Computed values

GeIrZn (space group P4/nmm) by DFT (r2SCAN) => reflectance dip wavelength 470 nm, reflectance at the local minimum of the reflection spectrum 37 %